DFT results

Compound	Space group	Case	Theory	Remark	Density of states within about 0.4 eV of the Fermi level [states/eV per atom]
Ti5Ge3	P63/mcm	Ta substituting for Ge, 1 in 12	HSEsol	-	0.478
Bi3Se4	R-3m	Zr(Bi) center (site 2 of 2), 1 out of 12	rVV10	-	0.562
Sr2PdCuAs2	P-6m2	Ba substituting for Sr, 1 in 8	HSE06	doubtful	0.208
MgRh4Zn2In	P4/mmm	-	rev-vdW-DF2	-	0.584
Hf2TaS5Te	P3m1	Nb(Hf) center (6-fold site), 1 out of 8	SCAN+rVV10	-	0.396
AuAg12Sn3	Amm2	neutral Ag vacancy (site 4 of 7), 32-atom cell	PBEsol	-	0.296
Ti3TaSn2	P-3m1	-	optB88-vdW	-	0.854
Sc2CoSi2	C2/m	Bi(Si) center (next to 1 Co, 7 Sc and 1 Si), 25% Bi doping	LDA	-	0.672